At the RPBE//rev-vdW-DF2 level, RhCl(PF3)2* → Rh(PF3)2* + Cl* on Rh(211) precovered with 11.2 B/nm² (1.78 nm² cell) (remark: the surface itself rearranges; only an estimate, as no saddle converged) shows a transition-state energy relative to the gas-phase reactant of -2.00 eV. At the rev-vdW-DF2 level, (CH3)3SiCl* on an otherwise adsorbate-free Re(0001) facet (coverage 0.95 per nm², intact) (remark: at best metastable, as a reacted form is lower in r2SCAN+rVV10) shows a closest bonding distance of adsorbate Cl to surface Re of 2.67 Å. According to r2SCAN+rVV10, Si2Cl6 adsorbed on the clean m-HfO2(001) surface (coverage 0.95 per nm², intact) (remark: the surface is metastable, as it has a lower form; at best metastable, as a reacted form is lower in r2SCAN+rVV10) has a closest bonding distance of adsorbate Cl to surface Hf of 2.60 Å, a closest bonding distance of adsorbate Si to surface O of 1.75 Å, a maximum adsorption-induced Si–Cl bond length change of 0.301 Å and a largest change in silicon-silicon bond length on adsorption of 0.082 Å. At the optB88-vdW on rev-vdW-DF2 geometries level, an ordered monolayer of the phosphonic acid C11H26NO3P (R-PO(OH)2 → RPO3H* + H*, R = 11-aminoundecyl, H* on a surface anion) on bare monoclinic ZrO2(-111) (2.25 molecules per nm², 1 per cell) (remark: this kind of calculation missed its lab check; such changes were mostly too negative; protons moved, so the layer isn't quite the equation's product) shows a WF shift vs. uncoated substrate (flat-band vacuum-level step) of -1.47 eV. At the rev-vdW-DF2 on r2SCAN+rVV10 geometries level, one HCl molecule in non-crystalline TiSi2O6 (at one cell's bottleneck, in a ring of 3 Ti, 3 Si and 6 O atoms, centred 2.05 Å from the nearest atom of the undisturbed glass, closest contact H to O 2.16 Å) (remark: not checked against measurements; a learned potential made the glass; for the intact gas, which may also react with the glass) shows a permeation barrier (highest point on the lowest-barrier path through the glass, relative to the free gas) of 1.65 eV and an energy barrier for diffusion along the easiest path through the glass (highest point minus lowest-energy site) of 2.06 eV. At the r2SCAN meta-GGA level, oxygen vacancy near the a-La2O3/a-HfO2 interface (4.9 Å into the amorphous La2O3 from interface 1, at a site bonded to 4 La) (remark: one site in one model; the glass itself may hold the carrier; a lower electronic state wasn't relaxed; the same calculation in HSE06 missed its lab check) shows a (0/-1) charge transition level above the VBM of amorphous La2O3 of 3.61 eV. At the RPBE//r2SCAN+rVV10 level, the etch reaction 1/2 Y2O3(s) + 3 CH3COOH(g) → Y(CH3COO)3(g) + 1.5 H2O(g) of crystalline Y2O3 (space group Ia-3) (remark: only r2SCAN+rVV10 has a lab check's verdict) shows an overall reaction energy, normalised to the number of atoms removed of -0.22 eV. At the r2SCAN+rVV10 level, AlMe2(OiPr) adsorbed on bare In0.5Ga0.5As(110) (coverage 0.51 per nm², intact) (remark: the alloy is an ordered stand-in) shows a surface deformation energy of 0.50 eV, an adsorbate deformation energy of 1.06 eV, an interaction energy (E_int) of the distorted fragments, adsorbate and surface of -3.42 eV and an E_ads,nl (nonlocal dispersion part of the adsorption energy) of -0.50 eV. At the rev-vdW-DF2 level, AlI3 on EtCp-covered Al/Ni-terminated NiAl(110) (3.0 EtCp per nm²) (1.64 nm² cell) (remark: an adsorbed state may be short-lived; it may split as it lands) shows a net atoms-in-molecules (AIM) charge of the adsorbate of -0.03 e, a ΔΦ (after minus before adsorption) of 1.31 eV and a largest harmonic frequency of the adsorbed species of 362 cm-1. At the r2SCAN+rVV10 level, one V atom on suspended single-layer 1H-MoSe2 with one O substituting for Se on the upper side (where it lands from above) shows a QTAIM charge of V of 0.94 e, a Hirshfeld atomic spin moment, V of 3.33 μB, a total magnetization of 5 μB, a closest V–O distance of 1.95 Å, a closest V–Se distance of 2.57 Å and a closest V–Mo distance of 2.84 Å. At the r2SCAN meta-GGA level, NbP (space group I41md) (NbAs-type structure, in tension along [001], other stresses relaxed) shows a deformation energy ΔE at 15% strain in tension of 193.6 meV/atom, a deformation energy ΔE at 17.5% strain in tension of 254.2 meV/atom, a deformation energy ΔE at 20% strain in tension of 320.6 meV/atom, a deformation energy ΔE at 22.5% strain in tension of 391.7 meV/atom, a deformation energy ΔE at 25% strain in tension of 466.8 meV/atom and a deformation energy ΔE at 27.5% strain in tension of 544.8 meV/atom. According to RPBE//rev-vdW-DF2, N2H4 adsorbed on the (10-15) surface of ruthenium precovered with 1.2 dmbd per nm² (1.69 nm² cell, dmbd: 2,3-dimethylbutadiene) (remark: the same calculation in rev-vdW-DF2 missed its lab check on clean surfaces) has an adsorbate binding energy (negative = attractive) of -0.98 eV.